Calculated properties

SrCaZnF6 in P-31c by r²SCAN => energy offset between the first and second valence bands 0.00 eV
MgCa2O2Br2 in I4/mmm, No. 139 by r2SCAN+rVV10 => energy offset between the first and second valence bands 0.47 eV
AlScO3 in R-3, No. 148 by r²SCAN => energy offset between the first and second valence bands 0.04 eV
AgRb2Cl3 in Pnma, No. 62 by r2SCAN+rVV10 => energy offset between the first and second valence bands 0.00 eV
W4YNa5O16 in I41/a, No. 88 by r²SCAN => energy offset between the first and second valence bands 0.00 eV
DyPr2K3Te6 in C2/m, No. 12 by r2SCAN+rVV10 => energy offset between the first and second valence bands 0.00 eV
AcCa2NaS4 in P2/m, No. 10 by r2SCAN+rVV10 => energy offset between the first and second valence bands 0.01 eV
Mo2RuSe4 in P-1, No. 2 by r²SCAN => energy offset between the first and second valence bands 0.10 eV
MgAlH5 in C2221 by r²SCAN => energy offset between the first and second valence bands 0.23 eV
rhombohedral TaAgO3 in R3c, No. 161 by r²SCAN => energy offset between the first and second valence bands 0.00 eV
Sn2Zn3O7 in Cmc21, No. 36 by r²SCAN => energy offset between the first and second valence bands 0.01 eV
pectolite (NaCa2Si3O9H) by r²SCAN => energy offset between the first and second valence bands 0.00 eV
C10H12ClN3O3S in Cc, No. 9 by r2SCAN+rVV10 => energy offset between the first and second valence bands 0.06 eV
C6H5N3OS in P21, No. 4 by r2SCAN+rVV10 => energy offset between the first and second valence bands 0.00 eV
Ba5B3O9Br in C2221, No. 20 by r²SCAN => energy offset between the first and second valence bands 0.00 eV
BeSiAsP in Cc, No. 9 by r²SCAN => energy offset between the first and second valence bands 0.01 eV